First-principles data

* monoclinic Zn2InPN4 (No. 7), (010) surface plane: r²SCAN ionization energy 4.93 eV
* chalcopyrite CuGaSe2 (I-42d): HSE theoretical least direct gap 1.41 eV, theoretical band gap with spin-orbit coupling 1.34 eV; vs observed: band gap = 1.67 eV (chalcopyrite, direct), band gap = 1.7 eV (chalcopyrite, direct)